Computed values

With HSE06, we obtain for an O vacancy (charge +1; the missing O was bonded to 2 In and 1 Ga; nearest metals Ga at 1.9 Å, In at 2.0 Å, In at 2.7 Å, In at 3.3 Å and In at 3.5 Å) in amorphous In-Ga oxide (In:Ga = 2:1) (remark: not checked against measurements; a learned potential made the glass; it may ionize in a larger cell) an energy measured from the midpoint of the two neighbouring charge states' energies (never thermodynamically stable if positive) of 1.23 eV.